Q: What does HSE06-D3(BJ)//r2SCAN+rVV10 give for the reaction O-H* + Ge2H6 → O-GeH3* + GeH4 (first ligand exchange; GeH3 = germyl) on (0001) surface of α-Al$_2$O$_3$, hydroxylated with 15.3 bridging OH per nm² (in-plane supercell area of 1.37 nm²) (remark: not checked against measurements)?
A: The E(pre-reaction complex) − E(surface) − E(gas-phase reactant) is -0.52 eV, the E$_{rxn}$ (non-interacting reactants to non-interacting products) is 0.16 eV, the reaction energy from separated reactants to separated products at the most favorable site found is -0.07 eV, the relative energy of the adsorbed product state before desorption (separated reactants = 0) is -0.23 eV and the desorption energy of the gas-phase product is 0.39 eV.

Q: What does r2SCAN+rVV10 give for a C atom (in C2CoNO3; bonded to O and Co; one of 2 alike) of the adsorbed product of the step Co(CO)3(NO) → Co(CO)2(NO)* + CO on α-cristobalite SiO$_2$ (101) with silanol number α$_{OH}$ = 4.9 nm⁻² (single silanols) (coverage 0.61 × 10¹⁴ cm⁻²) (remark: the product may have lower forms)?
A: The C-O bond distance is 1.14 angstrom, the C-Co bond distance is 1.77 angstrom and the vertical offset Δz from the highest non-H atom of the pre-adsorption surface is 2.7 angstrom.